Calculated properties

Compound; experiment; Theory; Result
theta-CFe3; formation enthalpy 21 kJ/mol (cementite); PBEsol; E_form -0.01 eV/atom
A15 Nb3Pb; -; optB88-vdW; total magnetic moment per atom 0.00 μB per atom